Computed values

| Compound | Case | Functional | Remark | Relative enthalpy at 298 K (vs. separated reactants) [kJ mol⁻¹] |
|---|---|---|---|---|
| intermediate of the gas-phase ligand exchange Rh(acac)(cod) + BCl3 → Rh(cod)Cl + BCl2OC(CH3)(CHC(CH3)(O)) | singlet, with both the old and the new bonds; acac: acetylacetonate, cod: 1,5-cyclooctadiene | r2SCAN-D4//ωB97X-D3(BJ) | not checked against measurements | -50.5 |
| reactant complex of the gas-phase reaction HfCpCl3 + Si(NH2)(OSiH3)3 → Hf(NHSi(OSiH3)3)CpCl2 + HCl | singlet; second reactant: a molecular model of an amino group on oxide; surface modeled: silicon oxynitride | PW6B95-D3(BJ)//ωB97X-D3(BJ) | not checked against measurements | -107.1 |